At the B1WC level, tetragonal CdCs3Br5 (I4/mcm, #140) shows a calculated widest gap near the Fermi level of 4.264 eV and a calculated gap between filled and empty levels of 4.264 eV.

According to DFT-HSE06, the Sn(B) defect in rhombohedral Be2BO3F (R-3c, #167) (1/6 substitution) has a calculated widest gap near the Fermi level of 3.945 eV, a calculated gap between filled and empty levels of 2.009 eV and a net spin moment of the cell of 1 μB.